m-HfO2, W-H pair (W(Hf)–H(i)), lowest-energy structure taken separately for each charge / r²SCAN (remark: not checked against measurements) / E(−/0) - E_VBM: 3.96 eV / pressure coefficient of ε(0/-1) − EV: 41 meV/GPa / d(EC − ET)/dp, 0/-1 level: -36 meV/GPa
beta-Si3N4, substitutional Ta on the Si site (Ta(Si)), total magnetic moment 1 μB for q = 0 and 0 μB for q = -1 / DD-r2SCAN (remark: the spin is unsure) / E(−/0) - E_VBM: 4.99 eV / E_CBM - E(−/0): 1.96 eV
4H-SiC (P63mc), Cl on C's site, on the hexagonal site of C, net spin 1 μB at charge 0 and 0 μB at charge -1 / DD-r2SCAN / E(−/0) - E_VBM: 2.99 eV / E_CBM - E(−/0): 0.51 eV